Q: What does HSE give for Ti₂TaNbCu₂Al₁₀ in #139?
A: The min. optical phonon freq. at Γ (imag. as negative) is 61.04 1/cm.

Task: estimate the OFR2 result for HfZrW₂Si₄ in #47 (remark: doubtful: it includes the strain energy of another functional's geometry).
Answer: E_form -0.10 eV per atom

Task: estimate the PBEsol+DMFT result for HfCoIn₅ in #123.
Answer: largest screened d-shell local moment in the paramagnetic phase 0.127 Bohr magnetons, largest instantaneous d-electron local moment 1.367 Bohr magnetons and quasiparticle mass renormalization 1.160

Q: What does PET-OMat-S (machine-learned potential) give for W₂CoNi₂Si₄ in #156 (remark: without LO-TO splitting)?
A: The highest phonon wavenumber at q = 0 (without LO–TO splitting) is 365 1/cm.